Calculations on intergranular diffusion of Mn along the Σ5 (210)[001] symmetrical tilt boundary in fcc Ir with PBEsol (remark: the same calculation in r2SCAN missed its lab check) yield a Mn_Ir–V_Ir pair migration barrier along [001] of 1.36 eV, a Mn_Ir–V_Ir pair migration barrier along [1-20] of 1.76 eV, a Mn interstitial(cy) migration barrier along [001] of 1.49 eV and a Mn interstitial(cy) migration barrier along [1-20] of 2.16 eV.